PBE gives InBSb2 in Cm, #8 a ⟨dNN⟩ (B site, 5-fold coordination) of 2.487 Å. PBE predicts that YInB2N4 in Cm, #8 has a ⟨dNN⟩ (B site, 5-fold coordination) of 1.956 Å.